Computed values

Within hybrid DFT (HSE06), the Ge3Se4 (010) surface (C2/m, No. 12) (5.6 Å thick film) is found to have a calculated Eg of 0.55 eV.
Within HSE03, Ni2PtAgCu4 (Pmm2) is found to have a calculated Eg of 0.00 eV.